Calculated properties

Q: What does r2SCAN+rVV10 give for tricarbonyl(cycloheptatriene)molybdenum adsorbed on a full inhibitor layer of butanethiol (bound by BuSH → C4H9S* + ½ H2; 5.6 per nm²), less one molecule per cell, on bare TiN(100) (1.78 nm² cell) (remark: the reference layer relaxed to a lower form)?
A: The minimum distance between hydrogen atoms of the molecule and hydrogen atoms of the inhibitors is 2.17 angstrom, the Δz of the precursor's Mo from the undisturbed layer's top heavy atom, positive above it is 2.8 angstrom and the net QTAIM (Bader) charge of the adsorbed species is 0.00 e.